DFT results

* Rb2Pd(CN)4 (space group P-1): HSE06, of the electrons alone, at long wavelengths birefringence 0.190, refractive index 1.444